DFT results

With DFT (LDA), we obtain for 2H-AlP an average electron effective mass of 0.31 m_0. With DFT-PBE, we obtain for PbCaHf2O6 (space group I-42m) (remark: doubtful) an average electron effective mass of 0.45 m_0. Calculations on K2NaGaP2 (space group Ibam) (+1.5% uniaxial strain along [010]) with DFT-PBE yield an average electron effective mass of 0.17 m_0. Calculations on Cd3Mg3S5Se (space group P3m1) with DFT (LDA) yield an average electron effective mass of 0.17 m_0.